Ba3Si4P6 [P21/m], Si vacancy, site 2e at 0.83 0.25 0.3
functional: r²SCAN with HSE06 band edges
transition level ε(+/0) measured from the VBM: 0.22 eV
transition level ε(+/0) measured down from the CBM: 0.86 eV

monoclinic MgIn<sub>2</sub>F<sub>4</sub> [C2/c, monoclinic], (010) surface, outermost layer 2 In, subsurface 2 F and MgF<sub>2</sub>, from the bulk band edges
functional: HSE06
EA: 2.65 eV

tetragonal AgGaSiS<sub>4</sub> [I-4, tetragonal], Ag-on-Ga antisite defect, in the growth limit that most favours this defect
functional: r²SCAN with HSE06 band edges
defect formation enthalpy with the Fermi energy at midgap: 0.70 eV

C [Fd-3m], N on C's site next to Sn on C's site
functional: HSE06
transition level ε(+/0) measured from the VBM: 3.50 eV
transition level ε(+/0) measured down from the CBM: 1.81 eV
transition level ε(0/-) measured from the VBM: 3.82 eV
transition level ε(0/-) measured down from the CBM: 1.48 eV